r2SCAN predicts that the (101) surface of CrIr (P4/mmm) (6.4 Å film) has a density of states N(E) averaged over approximately EF ± 0.2 eV of 1.077 states/eV per atom, a spin polarisation near the Fermi level of 43.94 % and a maximum atom-resolved spin moment of 3.342 μ_B.
PBEsol gives Ti₃Fe₅RuSi₂Ge (#8) a ΔHf of -0.73 eV per atom.
TM gives the (100) surface of Sc2PdSi2 (P4/mbm) (12.6 Å film) (remark: doubtful: it includes the strain energy of another functional's geometry) a specific surface energy of 1.95 J m-2.
PBEsol predicts that the (110) CsCl-type FeSi surface (17.4 Å film) has a specific surface energy of 1.99 J m-2.
BLYP gives YLuNi2In4 (Amm2) a calculated electronic band gap of 0.00 eV.
r2SCAN+rVV10 predicts that GeSb2Te4 (Pbam) has an a-axis length of 8.023 angstrom, a lattice parameter b of 14.02 angstrom, a lattice constant c of 4.161 angstrom, a crystal density of 5.867 g/cc, a ⟨dNN⟩ of 2.841 angstrom and an avg. interlayer spacing of 7.008 angstrom. Experiment gives GeSb2Te4 (stable, layered, R-3m) a density of 6.467 g/cm³ (calculated from lattice parameters).
r2SCAN gives Fe substituting for Mn in hexagonal MnCoGe (P63/mmc) (25% Fe) an a-axis length of 4.074 angstrom, a lattice constant c of 5.223 angstrom, an average distance from the dopant site to its 14 nearest neighbors of 2.656 angstrom and a change in average atomic volume of -1.547 %.
PET-OMAD-S (machine-learned potential) gives W₃Mo₅ (#25) an arithmetic mean of the Voigt and Reuss shear moduli of 103.3 GPa, a Hill Young's modulus EH of 275.2 GPa and a Poisson's ratio from the Hill-averaged bulk and shear moduli of 0.332.
BEEF-vdW gives SrAg₂GeSi (#107) a density of states N(E) averaged over approximately EF ± 0.4 eV of 0.318 states/eV per atom.
HSE06 gives the (100) TaNb₆Mo₂ surface (#12) (9.7 Å film) a work function Φ of 3.71 eV.
r2SCAN+rVV10 gives Fe substituting for Sn (next to 6 Te) in ZrSnS2Te2 (P3m1) (1 in 8) an a-axis length of 3.806 angstrom, a lattice constant c of 25.75 angstrom, an average distance from the dopant site to its 6 nearest neighbors of 2.679 angstrom and a change in average atomic volume of -1.390 %.
PBEsol gives the (001) surface of SnNb2O6 (C2/c) (5.6 Å film) (remark: doubtful: the cells may differ in a second way, such as a distortion that only some of them made, so their differences needn't come from the stated change) an ionization energy of 7.02 eV.
WC predicts that K2LiAlP2 (Ibam) has an electron effective mass of 0.52 mₑ.
vdW-DF-C09 gives CrFeRh₁₄ (#123) a density of states N(E) averaged over approximately EF ± 0.4 eV of 1.293 states/eV per atom, a spin polarisation near the Fermi level of 7.70 % and a maximum atom-resolved spin moment of 2.874 μ_B.
PBEsol gives a molybdenum-on-vanadium substitution (Mo_V) (next to 12 V and 2 Zn) in V₈Zn (#139) (1 in 24) a substitution energy of 0.06 eV.
HSE06 gives an iron-on-ruthenium substitution (Fe_Ru) in Ru₂GeSi (#225) (1 in 16) a substitution energy of 2.12 eV.
HSE06 predicts that Nb₂Fe (#139) (remark: doubtful: it includes the strain energy of another functional's geometry) has a ΔHf of 0.09 eV per atom.
r2SCAN+rVV10 predicts that an antimony-on-tin substitution (Sb_Sn) in TaFe₂Sn (#225) (1 in 8) (remark: not the ground state) has a density of states N(E) averaged over approximately EF ± 0.4 eV of 0.867 states/eV per atom, a spin polarisation near the Fermi level of -55.74 %, a total magnetic moment per cell of 24.71 μ_B and a maximum atom-resolved spin moment of 2.027 μ_B.
HSE06 predicts that Ga substituting for Pd in TaPd2 (Immm) (1 in 18) has a density of states N(E) averaged over approximately EF ± 0.4 eV of 0.431 states/eV per atom.
PBEsol predicts that a (110) surface slab of Mg₂Rh (about 11 Å thick, with In for the outermost Mg) has a work function Φ of 4.49 eV.
HSE06 predicts that the (11-20) surface of La4Zn3Ga (R-3m) (10.4 Å film) has a work function Φ of 2.85 eV.
r2SCAN+rVV10 gives the (010) Cd₄HgS₄Se surface (#8) (8.3 Å film) a calculated electronic band gap of 1.74 eV.
N12 predicts that TaVMoC2 (R3m) (remark: doubtful: it includes the strain energy of another functional's geometry) has a ΔHf of -0.43 eV per atom.
LDA gives the (101) Rb₂TeCl₆ surface (#87) (11.8 Å film) (remark: doubtful: it includes the strain energy of another functional's geometry) a specific surface energy of 0.17 J m-2.